Computed values

Crystal, Theory, Remark, ΔH_rxn at 298 K [kJ mol⁻¹], Reaction free energy ΔG at 100 °C and 1 bar [kJ mol⁻¹], Reaction free energy ΔG at 200 °C and 1 bar [kJ mol⁻¹], Reaction free energy ΔG at 300 °C and 1 bar [kJ mol⁻¹], Reaction free energy ΔG at 400 °C and 1 bar [kJ mol⁻¹]
formation of W(GeH2Cl)Cl4 from WCl5 and GeH2 via gas-phase insertion, ωB97M-V//ωB97X-D3(BJ), this method missed its lab check on transition metals' reaction enthalpies; strong spin-orbit coupling is left out; the bond is only partly broken in the product, -184.3, -125.2, -109.4, -93.7, -78.2